Simulation summary

According to rev-vdW-DF2, CH3C(CH)NH2 on Al/Ni-terminated NiAl(110) has a total net Bader charge summed over the adsorbate atoms of -1.00 e, a work function shift on adsorption at 1 adsorbate per 0.94 nm² of -1.07 eV and a highest harmonic wavenumber of the adsorbate of 3343 cm⁻¹. According to transition-state theory on optB88-vdW//r²SCAN+rVV10, the reaction OH* + EtSH → SEt* + H2O (EtSH = ethanethiol) on amorphous HfO2 with 6.7 OH per nm² (1.19 nm² cell, gas at 10 Pa) (remark: not checked against measurements; one patch of a glass that a learned potential made) has an Arrhenius activation energy for desorption of the gaseous product at 250 °C of 0.80 eV and a 250 °C desorption rate constant of the gaseous product, as log10(k/s⁻¹) of 8.6. At the transition-state theory on rev-vdW-DF2//r²SCAN+rVV10 level, MoOCl4 adsorbed on a full inhibitor layer of pyridine (bound by pyridine → C5H4N* + ½ H2; 4.7 per nm²) on bare W(110) (1.48 nm² cell, gas at 10 Pa) (remark: not checked against measurements; each molecule is taken to wait as the bound ion; the adsorbed precursor is ionized, so this holds only at about one per cell; with estimated vibrations) shows a lg θeq for molecular adsorption at 400 °C, with no reactions considered of 0.0. According to r²SCAN-D4/SMD//B3LYP-D4 with no outer waters, the aqueous equilibrium [TaO(OH)3(H2O)2] + NH3 ⇌ [TaO(NH3)(OH)3(H2O)] + H2O (remark: not checked against measurements, and ωB97M-V/SMD's mean absolute error on binding constants is 8.1 log units) has a log Keq at 25 °C of 3.7.